Computed values

Q: What does r2SCAN molecular dynamics give for the recoil ejection of HfCl3 from the surface of surface of amorphous HfO2, initially bare, where 7.5 O per nm² are each replaced by 2 Cl (center-of-mass impulse on HfCl3 along the outward normal, with its Hf atom 1.39 Å below the highest atom and 3 Hf-Cl bonds to the substrate, cell area 1.19 nm², T = 0 K) (remark: not checked against measurements; a learned potential made the glass)?
A: The outward E_kin of HfCl4 after escape (estimate for 4.456 eV recoil) is 0.82 eV, the outward E_kin of HfCl4 after escape (estimate for 4.612 eV recoil) is 1.19 eV, the outward E_kin of HfCl4 after escape (estimate for 5.29 eV recoil) is 2.25 eV, the outward E_kin of HfCl4 after escape (estimate for 5.581 eV recoil) is 2.73 eV and the outward E_kin of HfCl4 after escape (estimate for 9.302 eV recoil) is 6.78 eV.